When orthorhombic KIrO3 (space group Cmcm) (wavelength: 633, thickness: 10) is calculated with r2SCAN, from the optical spectrum, the plasma frequency of the Drude term is 2.64 eV. When orthorhombic SrZn2 (space group Imma) (wavelength: 633, thickness: 10) is calculated with PBEsol, from the optical spectrum, the plasma frequency of the Drude term is 3.78 eV. We ran r2SCAN, from the optical spectrum on tetragonal LiMgSn4 (space group I4/mcm) and found that its plasma frequency of the Drude term is 5.48 eV. When A15 trimolybdenum silicide is calculated with r2SCAN, from the optical spectrum, the plasma frequency of the Drude term is 5.86 eV. When HfTiInC (space group P63mc) is calculated with r2SCAN+rVV10, from the optical spectrum, the plasma frequency of the Drude term is 3.83 eV. We ran r2SCAN, from the optical spectrum on cubic LiNiSb (space group P-43m) and found that its plasma frequency of the Drude term is 3.92 eV. When monoclinic MgZr2S4 (space group P2/m) (wavelength: 633, thickness: 10) is calculated with PBEsol, from the optical spectrum, the plasma frequency of the Drude term is 3.80 eV. We ran r2SCAN+rVV10, from the optical spectrum on orthorhombic Li2Bi (space group Cmcm) and found that its plasma frequency of the Drude term is 4.93 eV.